First-principles data

According to r²SCAN, RuCoAl2 in P4/mmm (-0.8% biaxial strain in the (001) plane) has a unit-cell parameter a of 2.893 Å, a cell parameter along the c axis of 5.839 Å, a D_calc of 7.269 g/cm3, an average nearest-neighbour interatomic distance of 2.499 Å, a min. Ru–1NN distance of 2.542 Å and a distance from ruthenium to the furthest atom in its first coordination sphere of 2.542 Å.